Simulation summary

- BaVS3 (Cmc21, orthorhombic): DFT-r2SCAN (remark: elastically unstable) stiffness matrix element C44 3.7 GPa, stiffness matrix element C55 -8.9 GPa, stiffness matrix element C66 23.2 GPa
- C11H10N4O3 (P-1, triclinic): r2SCAN+rVV10 electron effective mass m* 7.50 mₑ
- MgPt6Al5 (C2/m, monoclinic): DFT-r2SCAN EFG Vzz (Mg) -0.38 ×10²¹ V/m², Mg quadrupolar asymmetry parameter ηQ 0.33, magnitude of the Mg quadrupole coupling constant 1.83 MHz, highest-frequency Mg NQR line 0.539 MHz
- Mg2Ag3Ga2 (Immm, orthorhombic): DFT-r2SCAN volume 18.0 Å^3/atom